First-principles data

Compound, Space group, Case, Functional, Density of states within about 0.4 eV of the Fermi level [states/eV per atom]
AlInNSb, "R3m, rhombohedral", -, LDA, 0.236
ZrWN2, P-6m2, "neutral Zr interstitial, 32-atom cell", PBE, 0.395